Benchmark for BeS (F-43m)

Band gap
- calculated, r2SCAN+rVV10: 3.53 eV
- calculated, dielectric-dependent hybrid r2SCAN: 4.77 eV
- calculated, HSE06 hybrid DFT: 4.08 eV
- expt.: 5.5 eV